* Sr_Hf–V_O pair at the 180° (100) DW in polar o-phase HfO2 (Pca2_1), with the tetragonal pattern reversed and the polar layers in register, charge 0, defect at (0, 0, 0) and (0.25, -0.25, 0.25) of the non-polar parent's cell, 3-fold O site, one defect per 51 Å² of wall: r2SCAN+rVV10 (remark: not checked against measurements) size of its energy difference between the two domains 0.009 eV
* gas-phase dissociative electron attachment e⁻ + HfMeCl2 → HfCl2 + CH3⁻: CCSD(T)//ωB97X-D3(BJ) (remark: not checked against measurements; spin-contaminated) thermochemical threshold energy at 0 K 2.98 eV
* Cu2O(100) with 5.6 bridging OH per nm² (a model of copper's native oxide), reaction C4H9S* → C4H8 + SH* at a full inhibitor layer of butanethiol (bound by BuSH + OH* → C4H9S* + H2O; 5.6 per nm²), 1.43 nm² cell: transition-state theory on r2SCAN+rVV10 (remark: this method missed its lab check on layers' densities and losses) Arrhenius activation energy of the forward reaction (250 °C) 2.34 eV, log10 of the prefactor of the forward reaction in s⁻¹ (250 °C) 13.1, log10 of the rate constant of the forward reaction in s⁻¹ (250 °C) -9.5, log10 of the reverse rate constant in s⁻¹ (250 °C) -3.3, Arrhenius activation energy of desorption of the gaseous product (250 °C) 0.36 eV, log10 of the prefactor of desorption of the gaseous product in s⁻¹ (250 °C) 15.8
* cubic Y2O3, (N_O–H_i) defect complex, ground-state configuration in each charge state: hybrid DFT (HSE06) (remark: the pair may not be bound; not checked against measurements) lowest principal value of the elastic dipole (positive if it expands the crystal) (charge -2, Fermi level at the valence band top) 5.5 eV, middle principal value of the elastic dipole (positive if it expands the crystal) (charge -2, Fermi level at the valence band top) 8.1 eV, highest principal value of the elastic dipole (positive if it expands the crystal) (charge -2, Fermi level at the valence band top) 9.9 eV
* Ga vacancy with added H near the interface of amorphous SiO2 on amorphous InGaZnO4 (model 2), 2.4 Å into the a-InGaZnO4 from interface 1: DFT (r2SCAN) (remark: one site in one model; a metastable level in HSE06; the glass itself may hold the carrier; the defect moves or rebonds away from this site; includes a wider rearrangement of the stack; its depth differs with its charge; the same calculation in HSE06 missed its lab check) transition level above valence band of amorphous InGaZnO4 (0/-1) 1.34 eV
* the aqueous cleavage of the Si-H bond of Si(SiH3)(CH3)(OH)-H (a cluster model of silicon with carbon) by HF, 3 further explicit waters, etchant at 1 mol/L, associative path: LC-ωPBE-D3(BJ)/SMD//B3LYP-D4 (remark: this method missed its lab check) Gibbs energy barrier at 25 °C (largest rise from the reactants or any minimum reached first) 74.5 kJ/mol, log10 of the Eyring rate per bond in s⁻¹ (25 °C, 1 mol/L of etchant) -0.3
* monoclinic ZrO2(-111) hydroxylated to 4.5 bridged OH groups/nm², surface Zr atom (bonded to 6 O, and to Cl of the adsorbate; 1.5 Å below the adsorbate-free surface's top heavy atom; one of 2 alike) beside the adsorbed product of the step O-H* + HfCl4 → O-HfCl3* + HCl, adsorbed at an areal density of 0.75/nm²: HSE06 ΔSCF on r2SCAN+rVV10 geometries (remark: its lab check passed, but had no case like this; the product may have lower forms; less sure for a transition metal in a compound) core-level Zr 3d5/2 binding-energy shift (relative to the substrate's own line) -0.14 eV
* O-deficient, La-doped monoclinic ZrO2 (P21/c), 6.25% of cation sites holding La and 1.56% of O sites empty for charge neutrality, on a (001) polar-phase template at +1% epitaxial strain, in its own energetically favored orientation, one Zr30La2O63 quasirandom configuration: r2SCAN+rVV10 density 5.841 g/cm³, effective polar phonon frequency 324 cm-1
* O-deficient, Ca-doped monoclinic ZrO2 (P21/c), 3.12% of cation sites holding Ca and 1.56% of O sites empty for charge neutrality, on a (111) polar-phase template at +3% epitaxial strain, in its own energetically favored orientation, one Zr31CaO63 quasirandom configuration: DFT (r2SCAN) (remark: not checked against measurements) energy relative to the polar Pca21 film -42.4 meV per formula unit
* Si-doped antipolar orthorhombic Pbca HfO2 with 6.25% of the cation sites occupied by Si, on a (001) polar-phase template at +2% epitaxial strain, in its own energetically favored orientation, one Hf30Si2O64 quasirandom configuration: DFT (r2SCAN) (remark: not checked against measurements) shortest edge of the pseudocubic cell 4.920 Å, middle edge of the pseudocubic cell 5.097 Å, longest edge of the pseudocubic cell 5.404 Å
* RuAl (space group Pm-3m, #221), unsupported 0.78-nm-thick nanosheet with (111) faces, made, 9-atomic-layer slab, Al termination on both surfaces, 300 K, current ∥ [10-1]: PBEsol on rescaled r2SCAN geometries (remark: not checked against measurements) ballistic conductance per width 5.19 G₀/nm, ballistic conductance per cross-sectional area 0.520 ×10¹⁵ S/m², ratio to the bulk's ballistic conductance per area 0.379, ratio to the bulk's conductivity (at the same constant relaxation time) 0.194
* a-SiO2 with a surface OH coverage of 4.1 per nm², reaction O-H* + Ru(tmm)(CO)3 → O-Ru(CO)3(tmm·H)* (Ru(tmm)(CO)3 = tricarbonyl(trimethylenemethane)ruthenium) at a full inhibitor layer of HCOOH (bound by HCOOH + OH* → CHO2* + H2O; 4.1 per nm²), less one molecule per cell,, at a gas pressure of 10 Pa, in a 1.45 nm² simulation cell: transition-state theory on optB88-vdW//r2SCAN+rVV10 (remark: not checked against measurements; one patch of a glass that a learned potential made; the slab has a lower form; with estimated vibrations) Arrhenius activation energy of the reaction from the adsorbed state (250 °C) 1.19 eV, log10 of the rate constant of the reaction from the adsorbed state in s⁻¹ (250 °C) 0.4, log10 of the reverse rate constant in s⁻¹ (250 °C) 5.4, log10 of the forward rate per site in s⁻¹, ignoring the reverse reaction (250 °C) -6.9
* amorphous In-Zn oxide (In:Zn = 1:3), O atom (bonded to 4 Zn at 1.87 to 2.40 Å), defect-free, quenched sample 2: DFT (r2SCAN) (remark: such values missed their lab check; a learned potential made the glass) quadrupole coupling C_Q of ¹⁷O 1.76 MHz, field-gradient asymmetry η 0.50
* β-Si3N4 (space group P63/m), C on N's site next to a vacancy of N, charge +2, on the N site with 3 Si at 1.73 Å and the N site with 3 Si at 1.73 to 1.74 Å: DFT (r2SCAN) Bader charge of N (mean over 2 atoms 3.6 Å from the defect's centre) -2.31 e, Bader charge of N (mean over 2 atoms 3.7 Å from the defect's centre) -2.29 e, Bader charge of Si (one atom 3.7 Å from the defect's centre) 2.96 e, Bader charge of N (mean over 4 atoms 4.1 Å from the defect's centre) -2.30 e
* the reaction Cu(cyclo[CH2CH2CHCHCH2CHCHCH])(hfac)* → Cu(hfac)* + cyclo[CH2CH2CHCHCH2CHCHCH]* on Cu(111), hfac: hexafluoroacetylacetonate: optB88-vdW//rev-vdW-DF2 (remark: the same calculation in rev-vdW-DF2 missed its lab check; no saddle, as the path falls straight to the products; the top lies below the separated reactants or products) energy of the proposed path's top above the adsorbed reactant 0.09 eV
* fragmentation of gas-phase RuBr2(CO)2⁺ to CO⁺ and neutral RuBr2(CO): ωB97M-V//ωB97X-D3(BJ) (remark: not checked against measurements; a ground state's spin is unsure) dissociation energy at 0 K 6.61 eV